Task: estimate the HSE result for a Ti_C center in diamond (C) (charge +1, spin 1/2, about C1 symmetry, nucleus: Ti with 12 C at 1.81 to 2.61 Å, part of the defect and with the most spin) (remark: transition-metal guests' couplings missed their lab check; the orbital term is left out, and may be large).
Answer: axial component of the ⁴⁷Ti hyperfine tensor, (A∥ − a_iso)/2 -7.47 MHz

Q: What does r2SCAN on HSE06 geometries give for the Mg_Al–Ti_Al center in wurtzite AlN (charge -1, spin 1/2, about Cs symmetry, nucleus: Ti with 4 N at 1.90 to 2.09 Å, part of the defect and with the most spin) (remark: transition-metal guests' couplings missed their lab check; the orbital term is left out, and may be large; in a test radical the isotropic part was over 25% off the all-electron value)?
A: The axial component of the ⁴⁷Ti hyperfine tensor, (A∥ − a_iso)/2 is 14.4 MHz.